Calculated properties

NaO in Cmce, No. 64, neutral F interstitial, supercell size: 32 atoms by MS-PBEl → net spin moment of the cell 1 μB, largest spin moment on one atom 0.124 μB
NiRb2F5 in P4/mmm, No. 123, Ba atom occupying a Rb lattice site, on 1 of 8 sublattice sites by rMS-RPBEl → net spin moment of the cell 5 μB, largest spin moment on one atom 1.117 μB
ordered Sn0.1875Ge0.6875Si0.125 in P3m1, No. 156, neutral Sn-site vacancy (site 2 of 3), supercell size: 48 atoms by LDA (remark: doubtful) → net spin moment of the cell 0.498 μB, largest spin moment on one atom 0.049 μB
In6NP5 in Pmm2, neutral N interstitial, 24-atom cell by r²SCAN → net spin moment of the cell 1.036 μB, largest spin moment on one atom 0.237 μB